Calculated properties

Ag4 O4 S1 Te1 [P213] | r2SCAN | mean Bader effective charge Q_B of Ag 0.43 e | mean Bader effective charge Q_B of Te -0.16 e | mean Bader effective charge Q_B of S 4.03 e | mean Bader effective charge Q_B of O -1.40 e